DFT results

Zr3Si5 (#189) by LAK => density of states N(E) averaged over approximately EF ± 0.2 eV 0.508 states/eV per atom
GaYMgGe2 (#156) by r²SCAN+SOC => density of states N(E) averaged over approximately EF ± 0.2 eV 0.130 states/eV per atom
NiTi2 (#139), lattice fixed to that of Ti2Au by AM05 => density of states N(E) averaged over approximately EF ± 0.2 eV 1.103 states/eV per atom, average band velocity magnitude at EF 2.491 10⁵ m/s
GaPd8 (#139) by r²SCAN+rVV10 => density of states N(E) averaged over approximately EF ± 0.2 eV 1.044 states/eV per atom
Ga6CuLa (#123) by r²SCAN+SOC => density of states N(E) averaged over approximately EF ± 0.2 eV 0.206 states/eV per atom
WCu4 (I4/m) by LDA => density of states N(E) averaged over approximately EF ± 0.2 eV 0.699 states/eV per atom
ThCr2Si2-type Ni2LaAs2, +1.5% biaxial strain parallel to (001) by WC => density of states N(E) averaged over approximately EF ± 0.2 eV 0.458 states/eV per atom
Ge3Si2C (I-4m2), -0.5% biaxial strain in the (001) plane by MVS => density of states N(E) averaged over approximately EF ± 0.2 eV 0.015 states/eV per atom